Calculated properties

CaGa$_{2}$Se$_{4}$ (calcium gallium selenide) in I422, antisite Se on the Ga sublattice
functional: HSE06
remark: further charges may be stable
trap level E$_{t}$ − E$_{v}$ (+3/+1): 0.23 eV
trap depth E$_{c}$ − E$_{t}$ (+3/+1): 2.39 eV
trap level E$_{t}$ − E$_{v}$ (+1/0): 1.14 eV
trap depth E$_{c}$ − E$_{t}$ (+1/0): 1.49 eV
trap level E$_{t}$ − E$_{v}$ (0/−1): 1.30 eV
trap depth E$_{c}$ − E$_{t}$ (0/−1): 1.33 eV